{"compound": "Cs2Bi2O5", "space_group": "P1", "system": "(011) surface", "method": "r2SCAN", "remark": "may be polar", "γ_surf [J/m^2]": 0.26}
{"compound": "Sr2RhGe", "space_group": "No. 160", "method": "optB86b-vdW", "mass density [g cm⁻³]": 4.54, "energy relative to the most stable decomposition products [meV atom⁻¹]": 55, "electronic DOS g(EF) [per eV per atom]": 0.94}